Task: estimate the r2SCAN result for PuF3 (space group P63/mmc).
Answer: cell volume per atom 13.1 A^3/atom

Q: What does r2SCAN give for Sc3Pd2CuAl3 (space group P-62m)?
A: The cell volume per atom is 17.1 A^3/atom.

Task: estimate the r²SCAN+rVV10 result for GaBr (gallium(I) bromide) (space group Pnma).
Answer: cell volume per atom 26.5 A^3/atom

Task: estimate the PBE result for Rh3Ga (space group I4/mmm).
Answer: cell volume per atom 14.1 A^3/atom

Task: estimate the r2SCAN result for Zr7Zn2Te2 (space group Imm2) (spin-paired calculation).
Answer: cell volume per atom 22.1 A^3/atom

Q: What does PBE give for Mg2PtSn (space group F-43m)?
A: The cell volume per atom is 18.9 A^3/atom.

Task: estimate the r2SCAN result for SrCaMg2Si2 (space group Pmn2_1).
Answer: cell volume per atom 24.0 A^3/atom

Task: estimate the r2SCAN result for Be5Cl6F4 (space group I-4).
Answer: cell volume per atom 23.3 A^3/atom